We ran GGA-PBEsol on a 2D sheet of Bi2Sb2SeSTe4 (remark: doubtful) and found that its electron affinity is 5.00 eV. We ran r²SCAN on the (11-20) surface plane of MgCdSTe in R3m, No. 160 (6.5 Å thick layer) and found that its electron affinity is 3.57 eV. We ran GGA-PBEsol on the (11-20) surface plane of ordered In0.2Al0.8P in R3m, No. 160 (5.9 Å thick layer) and found that its electron affinity is 5.12 eV. When the (10-10) surface of wurtzite InP in P63mc (14.6 Å film) is calculated with revPBE+D3(BJ), the electron affinity is 4.05 eV. Measurements on InP (zincblende, F-43m) find an electron affinity of 4.5 eV (298 K). When the (11-20) surface plane of Al3P2As in P3m1, No. 156 (7.8 Å thick layer) is calculated with HSE06@PBE, the electron affinity is 4.10 eV. We ran GGA-PBEsol on the (11-20) surface of hexagonal-diamond Ge in P63/mmc (4.1 Å film, hydrogen-capped) and found that its electron affinity is 2.77 eV. We ran GGA-PBE on the (11-20) surface plane of cadmium metaarsenate in P-31m, No. 162 (4.9 Å thick layer) and found that its electron affinity is 5.31 eV. When the (11-20) surface plane of GaAl2P3 in P3m1, No. 156 (3.9 Å thick layer) is calculated with revPBE, the electron affinity is 3.51 eV. When a thin (10-10)-oriented layer of zinc oxide (roughly 11 angstroms thick) is calculated with PBE0@PBE, the electron affinity is 4.55 eV. When the (010) surface plane of silver sulfide in Cmcm, No. 63 (3.7 Å thick layer) is calculated with GGA-PBE, the electron affinity is 3.63 eV. As measured, Ag2S (P21/c) has an electron affinity of 3.66 eV. When the (001) surface plane of sodium hexafluorobismuthate in Fm-3m, No. 225 (8.6 Å thick layer) is calculated with HSE06@PBE, the electron affinity is 6.50 eV. When the (010) surface of Al4P3As in Cm (3.9 Å film) is calculated with rSCAN, the electron affinity is 3.77 eV. We ran LDA on a 2D sheet of Ge2Sb4Se3Te5 in Cm, No. 8 (2-layer stack) (remark: doubtful) and found that its electron affinity is 5.83 eV. When a 2D sheet of rhombohedral tungsten disulfide (2-layer stack) is calculated with GGA-PBE (remark: doubtful), the electron affinity is 3.83 eV. When a thin (110)-oriented layer of lithium zinc phosphide (thickness of about 8 Å, with substitution of the outermost Li by Cu) is calculated with GGA-PBEsol, the electron affinity is 3.95 eV. We ran GGA-PBE on the (110) surface of α-Sn in Fd-3m (11.8 Å film, hydrogen-capped) and found that its electron affinity is 3.97 eV. We ran WC on the (11-20) surface plane of InGa3C3 in P-6m2, No. 187 (3.4 Å thick layer) and found that its electron affinity is 4.00 eV. We ran LDA on the (11-20) surface of In2Ga2AlP5 in R3m (4.0 Å film) and found that its electron affinity is 3.93 eV. We ran PW91 on the (0001) surface of β-Si3N4 in P63/m (5.8 Å film) and found that its electron affinity is 3.87 eV. In experiments on Si3N4 (amorphous), the electron affinity is 2.1 eV. We ran HSE on a 2D sheet of WMoSe3Te in C2/m, No. 12 (2-layer stack) and found that its electron affinity is 3.52 eV. When the (11-20) surface plane of GaAl2As2P in P3m1, No. 156 (4.0 Å thick layer) is calculated with PBEsol+D3(BJ), the electron affinity is 3.75 eV. We ran WC on the (100) surface plane of hafnium oxide in P42/nmc, No. 137 (3.6 Å thick layer) and found that its electron affinity is 2.34 eV. When HfO2 (phase not stated) is measured, the electron affinity is 2.5 eV. When the (100) surface of SnGe in Pmma (10.8 Å film, hydrogen-capped) is calculated with LDA, the electron affinity is 4.15 eV. When the (010) surface plane of Ga3Al2As2Sb3 in Cm, No. 8 (8.4 Å thick layer) is calculated with LDA, the electron affinity is 4.18 eV.